Crystal; System; Functional; Remark; Energy of mixing from Bi2Se2Te and Sb2Se2Te as such sheets [meV/atom]
BiSb5Se6Te3; atomically thin sheet; GGA-PBEsol; doubtful: it includes the strain energy of another functional's geometry; -0.443